First-principles data

We ran r2SCAN on HSE06 geometries on the C–C complex (C_{O}–C_{O}) in ferroelectric orthorhombic hafnium(IV) oxide (charge +1, spin 1/2, on the O site with 4 Hf at a mean 2.18 Å and the O site with 4 Hf at a mean 2.18 Å, about C1 symmetry, nucleus: Hf with 6 O at 2.02 to 2.26 Å and 1 C at 2.43 Å, 2.43 Å from the atom with the most spin) (remark: hardly checked against measurements for such a metal; the electron may be partly the host's own; the orbital term is left out, and may be large; the isotropic part lacks core polarization) and found that its isotropic ¹⁷⁷Hf hyperfine coupling a is -14.3 MHz and its axial ¹⁷⁷Hf hyperfine coupling b (A∥ = a + 2b) is -0.50 MHz.